DFT results

compound  space group  system  theory  remark  result
PtAl2  Fm-3m  I trapped at a vacancy of Pt, I next to 8 Al  DFT (r2SCAN)  -  Bader charge of I -1.17 e; Bader volume of I 35.9 Å³
IrO2  P42/mnm  I migration by the interstitial mechanism, at the highest saddle for diffusion along [001], I next to 6 O and 6 Ir  DFT (r2SCAN)  -  Bader charge of I 1.18 e; Bader volume of I 15.4 Å³
amorphous HfO2 with 6.7 OH per nm²  -  I atom (bonded to Ti, and to Hf of the surface) of intact adsorbed TiI4, coverage 0.84 per nm²  r2SCAN on r2SCAN+rVV10 geometries  one small patch, and a learned potential made the glass  Bader charge of I (ground state) -0.55 e; Bader charge of I (with the core hole, counting its charge) 0.05 e; adsorbate's gain of Bader electrons with the core hole (which overstates the charge transfer) 0.16
TiSi2  Cmcm  I migration by the interstitial mechanism, at rest I takes a site of Si and pushes that atom out, at the highest saddle for diffusion in three dimensions, I next to 2 Ti and 5 Si, host Si displaced off the lattice sites  DFT (r2SCAN)  -  Bader charge of I -0.82 e; Bader volume of I 21.9 Å³
ZnO(101̄0) (wurtzite, clean surface)  -  I atom (in H2ISi; bonded to Si, and to Zn of the surface) of reacted SiH2I2 (split into H2ISi (on O and Zn) and I (on Zn)), adsorbed at an areal density of 0.75/nm²  r2SCAN on r2SCAN+rVV10 geometries  other products may be lower  Bader charge of I (ground state) -0.49 e; Bader charge of I (with the core hole, counting its charge) 0.12 e; adsorbate's gain of Bader electrons with the core hole (which overstates the charge transfer) 0.26
ZrO₂(1̄11) (monoclinic, clean surface)  -  I atom (in I3Ti; bonded to Ti) of reacted TiI4 (split into I3Ti (on O and Zr) and I (on Zr)), adsorbed at an areal density of 0.75/nm²  r2SCAN on r2SCAN+rVV10 geometries  other products may be lower  Bader charge of I (ground state) -0.51 e; Bader charge of I (with the core hole, counting its charge) 0.12 e; adsorbate's gain of Bader electrons with the core hole (which overstates the charge transfer) 0.31
rhodium silicide (RhSi)  #62  I bound to the Si vacancy, I adjacent to 6 Rh and 4 Si  DFT (r2SCAN)  -  Bader charge of I 0.19 e; Bader volume of I 18.6 Å³